DFT results

- cubic CaF₂ (calcium fluoride) [Fm-3m], fluorite-type structure, in tension along [110], other stresses relaxed: r2SCAN meta-GGA (remark: not checked against measurements; in r2SCAN an instability sets in before the peak) engineering tensile strain at peak stress 25 %
- hexagonal TaN (tantalum nitride) [P-6m2], WC-type structure, in tension along [2-1-10], other stresses relaxed: RPBE (remark: not checked against measurements) engineering tensile strain at peak stress 25 %
- cubic Mo (molybdenum) [Im-3m], in tension along [110], other stresses relaxed: RPBE (remark: not checked against measurements; in r2SCAN an instability sets in before the peak) engineering tensile strain at peak stress 30 %
- cubic AlAs (aluminum arsenide) [F-43m], in tension along [110], other stresses relaxed: DFT (PBEsol) (remark: not checked against measurements) engineering tensile strain at peak stress 20 %
- hexagonal AlN (aluminum nitride) [P6₃mc], wurtzite structure, in tension along [0001], other stresses relaxed: r2SCAN meta-GGA (remark: not checked against measurements) engineering tensile strain at peak stress 15.8 %
- Rh [Fm-3m], in tension along [110], other stresses relaxed: RPBE (remark: not checked against measurements) engineering tensile strain at peak stress 10 %
- cubic GaAs (gallium arsenide) [F-43m], in tension along [221], other stresses relaxed: DFT (PBEsol) (remark: not checked against measurements) engineering tensile strain at peak stress 20 %
- cubic CoSi₂ (cobalt disilicide) [Fm-3m], fluorite-type structure, in tension along [110], other stresses relaxed: DFT (PBEsol) (remark: not checked against measurements; in r2SCAN an instability sets in before the peak) engineering tensile strain at peak stress 14.4 %
- orthorhombic TiSi₂ (titanium disilicide) [Fddd], C54 structure, axes b < a < c, in tension along [110], other stresses relaxed: RPBE (remark: not checked against measurements) engineering tensile strain at peak stress 15.8 %
- rhombohedral LiTaO₃ (lithium tantalate) [R3c], LiNbO3-type structure, in tension along [10-1-1], other stresses relaxed: r2SCAN meta-GGA (remark: not checked against measurements) engineering tensile strain at peak stress 8.8 %
- Al3Sc [Pm-3m], L12 structure, in tension along [111], other stresses relaxed: RPBE (remark: not checked against measurements) engineering tensile strain at peak stress 27.5 %
- monoclinic HfO₂ (hafnium oxide) [P2₁/c], baddeleyite structure, axes a < b < c, β = 100°, in tension along [101], other stresses relaxed: RPBE (remark: not checked against measurements) engineering tensile strain at peak stress 4.4 %